Computed values

S_C (site 6 of 7) in 21R-SiC (dopant: S, 4.76%) was studied in DFT (PBEsol) (remark: doubtful: the cell isn't fully relaxed), where its computed maximum bandgap in the neighbourhood of the Fermi energy equals 1.129 eV and its computed gap between the highest occupied and lowest unoccupied levels equals 0.000 eV. Experimentally, undoped SiC (21R, R3m) has a band gap of 2.86 eV (exciton energy gap, at 4.2 or 6 K).